compound	space group	case	method	remark	result
cubic Au (gold)	Fm-3m, no. 225	Cd_{Au} defect, 1/27 substitution	DFT-r2SCAN	-	lattice parameter a 4.130 Å; average bond length at the dopant site (12 nearest neighbors) 2.918 Å; relative change in volume per atom 0.497 %
orthorhombic K3NbO2Se2	Fmm2, no. 42	-	rMS-RPBEl	-	formation enthalpy -1.7 eV atom⁻¹
cubic SnS2 (tin disulfide)	Fd-3m, no. 227	Au_{Sn} defect, x_Au = 12.5%	DFT-HSE06	-	theoretical highest occupied to lowest unoccupied eigenvalue gap 0.000 eV
delta-tungsten mononitride	-	-	DFT-PBEsol	-	D(E) averaged from about 0.4 eV below to about 0.4 eV above EF 0.504 states/eV per atom
monoclinic La2Ni2O5	C2/c, no. 15	-	DFT-HSE06	-	lattice parameter a 7.810 Å; unit cell dimension b 7.849 Å; lattice parameter c 7.506 Å; mass density 6.889 g/cm3; mean nearest-neighbor separation 1.992 Å; β (conventional cell) 95.33 degrees
SnSiS2Se2	P1	-	BEEF-vdW	-	theoretical energy band gap 0.3 eV
tetragonal Ba2Rh	P42/mnm, no. 136	(001)-oriented surface, 11.4 Å thick	DFT-PBEsol	-	D(E) averaged from about 0.2 eV below to about 0.2 eV above EF 0.948 states/eV per atom
rhombohedral NiCuAl3	R3m, no. 160	Cu_{Ni}^{0} defect, 35-atom supercell, referenced to the pure elements	DFT-r2SCAN	-	defect formation enthalpy ΔHf 0.6 eV
tetragonal YBiO2F2	P-4m2, no. 115	V_{F}^{0} defect, 24-site supercell	DFT-HSE06	-	mean radial shift ⟨Δr⟩ of the defect's first neighbours (negative if inward) -0.056 Å; max. displacement of host atoms 0.294 Å
alpha-TiCr2	-	Hf_{Cr} defect, 1/16 substitution	DFT-r2SCAN	-	substitutional energy 1.5 eV
hexagonal LaAl3Ge2	P63/mmc, no. 194	Al_{La}^{0} defect, 48-site supercell	DFT-PBEsol	-	D(E) averaged from about 0.4 eV below to about 0.4 eV above EF 0.444 states/eV per atom
Au4Si	I-42m	-	DFT-HSE06	doubtful: it includes the strain energy of another functional's geometry	formation enthalpy 0.0 eV atom⁻¹
monoclinic Pd2Au4In3	C2/c, no. 15	(001)-oriented surface, 10.2 Å thick	DFT-r2SCAN	-	surface energy 0.8 J/m2
tetragonal Ti2W	I4/mmm, no. 139	V_{W}^{0} defect, 27-site supercell	DFT-r2SCAN	-	mean radial shift ⟨Δr⟩ of the defect's first neighbours (negative if inward) -0.075 Å; max. displacement of host atoms 0.099 Å
Hf8C2N3	C2/m	(110) surface, 11.0 Å film	PET-OMat-S (machine-learned potential)	-	surface energy 1.9 J/m2
Na2LiCoH6	Fm-3m	-	SevenNet-l3i5 (machine-learned potential)	-	formation enthalpy -0.2 eV atom⁻¹
orthorhombic CsRbC2	Pnma, no. 62	Cs_{Rb}^{0} defect, 32-site supercell	DFT-PBEsol	-	theoretical maximum gap around the Fermi energy 3.240 eV; theoretical highest occupied to lowest unoccupied eigenvalue gap 3.240 eV
Ag5Al3	R3m	In substituting for Ag (site 4 of 5), 1 in 20	DFT-PBEsol	-	D(E) averaged from about 0.4 eV below to about 0.4 eV above EF 0.286 states/eV per atom
Co3N	P6322	Al substituting for Co, 1 in 18	DFT-PBEsol	-	substitutional energy -0.9 eV
monoclinic Pt2ZnSi2	C2/m, no. 12	(110)-oriented surface, 16.5 Å thick	DFT (LDA)	doubtful: it includes the strain energy of another functional's geometry	surface energy 1.6 J/m2
cubic Pd2ZnIn	Fm-3m, no. 225	(110)-oriented surface, 4.4 Å thick	DFT-PBEsol	-	surface energy 1.1 J/m2
ZrSc3N4	Pm-3m	neutral N vacancy (next to 4 Sc and 2 Zr), 32-atom cell, from the pure elements	SevenNet-l3i5 (machine-learned potential)	-	defect formation enthalpy ΔHf 4.1 eV
tetragonal K3RbCu2Au2Cl4Br8	P-4m2, no. 115	-	DFT-PBEsol	doubtful: the gap is so narrow that the bands may be inverted	harmonic mean of the directional hole effective masses 0.206 m0
Ba2RuO2Se2	C2/m	(010) surface, 6.0 Å film	SevenNet-0 (machine-learned potential)	-	surface energy 0.4 J/m2